At the AM05 level, AuPt (Pmmn, No. 59) shows a density of states within about 0.2 eV of the Fermi level of 0.960 states/eV per atom and a mean Fermi velocity of 3.643 10⁵ m/s.
According to DFT-PBEsol, inverse spinel dicadmium stannate (Imma, No. 74) has a lowest optical phonon at the zone centre (negative if imaginary) of 57.97 cm⁻¹, a mean lattice thermal conductivity at 300 K of 8.240 W/(m K) and a mean lattice thermal conductivity at 300 K with a single isotope of each element of 8.361 W/(m K).
According to DFT (r2SCAN), Pb₂SnSe₂Te (P3̄m1, No. 164) (ε_biax = +1.5% in the (101̄0) plane) has a lattice constant c of 10.97 Å, a density of 7.323 g/cm³, a mean distance to the nearest neighbour of 3.095 Å, a shortest distance from Te to its first shell of neighbours of 3.247 Å, a longest distance from Te to its first shell of neighbours of 3.253 Å and a strain normal to the (10-10) plane of -1.295 %.
At the DFT-PBEsol level, Mg₄ZnTe₅ (I4̄m2, No. 119) shows a static dielectric constant of 8.6.